Computed values

Crystal	System	Method	Remark	Result
a free-standing (101) film of 5 cation layers cut from tetragonal (P42/nmc) HfO2	indexed on a 3.6 × 3.6 × 5.2 Å cell, with 4 H2O taken up on each face per 45 Å² cell	PBEsol on r2SCAN+rVV10 geometries	the same calculation in r2SCAN+rVV10 missed its lab check; the bare film is only metastable; it may have no barrier to the lower form; only metastable	average adsorption energy E_ads per H2O molecule, referenced to the clean slab (negative if favourable) -1.192 eV
a free-standing (011) film of 8 cation layers cut from polar orthorhombic (Pca21) ZrO2	polar axis c, at -1.5% biaxial strain, with 1 × (OH⁻ added on the positive face and H⁺ added on the negative face) per 37 Å² cell	r2SCAN+rVV10	not checked against measurements; the bare film is only metastable	H2O uptake energy of the bare film, normalised to the number of charge pairs placed on its faces (negative if favourable) -3.549 eV
slab model of the orthorhombic Pca21 Hf0.5Zr0.5O2 (101) surface (free-standing, 4 cation layers)	polar axis c, Hf and Zr in alternate planes, 1×2 cell, with 1 × (O²⁻ added on the positive face and O²⁻ taken off on the negative face) per 74 Å² cell	r2SCAN+rVV10	not checked against measurements; the bare film is only metastable; it may have no barrier to the lower form; only metastable	reaction energy per pair of charges placed on the surfaces, relative to the clean slab (negative if favourable) -0.605 eV; ionization energy shift with respect to the bare film (referenced to the bulk band edge, average of both faces) 0.54 eV